At the HSE06 (relaxed in HSE06) level, amorphous indium germanium oxide (In:Ge = 5:1 in atomic ratio) with interstitial hydrogen (structure 4, 155 atoms per cell) (remark: a learned potential made the glass; not checked against measurements; the RPA puts such levels lower in energy) shows a depth of the (+1/-1) level below the conduction band edge with each charge state at its most stable site and only the hydride counted at -1 of -1.06 eV and a (+1/-1) charge transition level below the conduction band minimum, between the most stable site of each charge state of -0.59 eV.

At the TASK level, an O vacancy with added H and F near the interface of amorphous Al2O3 on amorphous SiO2 (0.6 Å into the amorphous Al2O3 from interface 1) (remark: one site in one model; shallow levels aren't counted; includes a wider rearrangement of the stack) shows a thermodynamically stable charge state with E_F at the valence band maximum of amorphous Al2O3 of 2 e and a q(E_F = E_CBM), a-Al2O3 of 0.00 e.